formula	symmetry	case	measured	theory	remark	result
Zr2InN MAX phase	-	-	-	DFT-r2SCAN	-	volume 17.5 Å³/atom
zinc-blende cadmium sulfide	-	-	band gap 2.42 eV (sphalerite, 298 K)	DFT-HSE06	-	calculated band gap 2.13 eV
HgZn2SSe2	P3m1	-	-	DFT-HSE06	-	formation energy -0.65 eV/atom
ordered Rb0.2Cs0.2K0.6F	Cm	-	-	DFT-r2SCAN	-	formation energy -2.88 eV/atom
NiIn2	P4/mmm	-	-	DFT-PBEsol	-	bulk modulus 92 GPa
VRu2Si	Fm-3m	at 2.5 GPa	-	WC	not the ground state	magnetic moment 0.22 μB/atom
Fr2AsOCl4F	I4mm	-2.4% uniaxial strain along [001]	-	DFT-PBEsol	-	energy relative to the unstrained cell 0.889 meV/atom; uniaxial stress, positive in tension -0.430 GPa
Cs6OPo2	P-3m1	-	-	r2SCAN+D3(BJ)-ATM	doubtful	hole mass (harmonic mean over directions) 1.221 m_e
Sc2SbS	R-3m	-	-	DFT-HSE06	-	density of states within about 0.2 eV of the Fermi level 0.379 states/eV per atom; mean Fermi velocity 5.743 10⁵ m/s; shear modulus (Hill average) 54.63 GPa; Young's modulus (Hill average) 135.2 GPa; elastic constant C11 146.6 GPa; elastic constant C12 39.21 GPa
MnPd8	I4/mmm	-	-	DFT-PBEsol	-	density of states within about 0.2 eV of the Fermi level 1.390 states/eV per atom; spin polarisation near the Fermi level 13.74 %; shear modulus (Hill average) 63.77 GPa; Young's modulus (Hill average) 172.3 GPa; elastic constant C11 300.1 GPa; elastic constant C12 107.8 GPa
CsMgRhCl6	P312	-	-	BEEF-vdW	-	formation energy -1.50 eV/atom
Rb3CuI2	Immm	biaxially strained by +1.5% in the (001) plane, cell otherwise fixed	-	DFT-r2SCAN	without LO-TO splitting	highest zone-center phonon 76 cm-1
HfSSe	P3m1	biaxially strained by -2.4% in the (0001) plane	-	rev-vdW-DF2	-	energy relative to the unstrained cell 14.11 meV/atom; mean in-plane stress, positive in tension -4.108 GPa
BAl3N3P	Amm2	-	-	DFT-HSE06	-	calculated band gap 1.72 eV
PdAuZn	I4mm	biaxially strained by +2.25% in the (001) plane	-	PET-OMAD-S (machine-learned potential)	-	lowest optical phonon at the zone centre (negative if imaginary) 104.8 cm⁻¹
Y3C	R-3c	-	-	r2SCAN+SOC	-	calculated band gap 0.00 eV